Ag incorporated on the Cu sublattice in CuRh3 (space group I4/mmm) (1 in 8) was studied in BEEF-vdW, where its electronic density of states near the Fermi level (within about 0.4 eV) equals 1.248 states/eV per atom. Within r²SCAN+rVV10, PtFeTi2Sb2 (space group I-42d) is found to have a formation energy of -0.70 eV/atom. Within HSE06, the (110) surface of In5Ag (space group P4/mmm) (9.2 Å film) is found to have a calculated bandgap of 0.00 eV. The (101) surface of MnHf2B2 (space group P4/mbm) (4.4 Å film) was studied in PBEsol, where its electronic density of states near the Fermi level (within about 0.2 eV) equals 0.606 states/eV per atom. Within PBEsol, the (001) surface of Ta6W5Al (space group Immm) (6.8 Å film) is found to have an electronic density of states near the Fermi level (within about 0.2 eV) of 0.933 states/eV per atom. Within mTASK, Pt incorporated on the Si sublattice in γ-dimagnesium silicate (1 in 8) is found to have a total magnetization of the cell of 4.004 Bohr magnetons and a largest single-site spin moment (m_max) of 2.074 Bohr magnetons. Cl incorporated on the Te sublattice in CuYCaSTe2 (space group Cmcm) (1 in 12) was studied in r2SCAN, where its a equals 4.118 Å, its cell parameter along the b axis equals 14.02 Å, its lattice parameter c equals 10.42 Å, its d_avg (doped site to nearest atom) equals 2.767 Å and its relative change in volume per atom equals -0.688 %. MgFe3C (space group Pm-3m) was studied in PBEsol+DMFT, where its maximum dynamically screened moment of a d shell in the paramagnetic state equals 1.005 Bohr magnetons and its max. d-shell μ_inst equals 1.934 Bohr magnetons. Within r²SCAN+SOC, MoZr2HfC4 (space group R3m) is found to have an electronic density of states near the Fermi level (within about 0.2 eV) of 0.221 states/eV per atom. Within PBEsol, the (010) surface of SrZnO2 (strontium zincate) (space group Pnma) (5.0 Å film) is found to have an E_vac − E_CBM of 2.92 eV. O incorporated on the C sublattice (next to 3 Nb and 3 Ti) in Nb3TiC2N2 (space group R3m) (1 in 8) was studied in r²SCAN+D3(BJ), where its substitution energy equals -2.86 eV. The (100) surface of Au3Pt (space group I4/mmm) (6.2 Å film) was studied in HSE06, where its workfunction equals 5.23 eV. Within MACE-MPA-0 (machine-learned potential), Ga12Mn (space group Im-3) is found to have a G_VRH of 18.67 GPa, an E_Hill of 49.90 GPa, a C11 of 74.69 GPa, a C12 of 38.84 GPa, a C44 of 19.19 GPa and a VRH Poisson's ratio of 0.336. In4Cu4Te3SeS4 (space group P1) was studied in LDA (remark: doubtful: it includes the strain energy of another functional's geometry), where its formation energy equals -0.40 eV/atom. Within HSE12, molybdic oxide-II (space group P21/m) is found to have a calculated width of the largest electronic gap close to EF of 3.716 eV and a calculated energy gap between occupied and unoccupied states of 3.716 eV. When MoO3 (α, orthorhombic) is measured, the band gap is 3.0 eV (bulk, approximate value). Within r2SCAN, a (100) film of ScAuAg (about 9 Å thick) is found to have an electronic density of states near the Fermi level (within about 0.2 eV) of 0.528 states/eV per atom. Within PBEsol, InAlGa4Sc2O12 (space group C2) is found to have a formation energy of -2.44 eV/atom. Al incorporated on the B sublattice in Ca3BPO3 (space group P63/mmc) (1 in 6) was studied in PBEsol, where its substitution energy equals 1.71 eV. Within PET-OMat-S (machine-learned potential), a neutral missing La atom in Ir4La2GeAs3 (space group P-4m2) (30-atom cell, from the pure elements) is found to have an energy of formation of 4.17 eV. Within PBEsol, the (100) surface of RuAsSe (space group P21/c) (11.2 Å film) is found to have an E_vac − E_VBM of 5.07 eV. Within HSE06, the (100) surface of Rb4OBr2 (space group I4/mmm) (8.1 Å film) is found to have an E_surf of 0.16 J/m^2. Sc8C3O (space group R-3m) was studied in r²SCAN+SOC, where its electronic density of states near the Fermi level (within about 0.4 eV) equals 0.592 states/eV per atom. Within HSEsol, a neutral missing Ba atom (site 1 of 2) in BiFe2Ba3O9 (space group P-3m1) (30-atom cell) is found to have a total magnetization of the cell of 13.93 Bohr magnetons and a largest single-site spin moment (m_max) of 3.436 Bohr magnetons. Zr incorporated on the Ta sublattice (6-fold site) in Ta3C2 (space group R-3m) (1 in 21) was studied in HSE06, where its substitution energy equals -0.54 eV.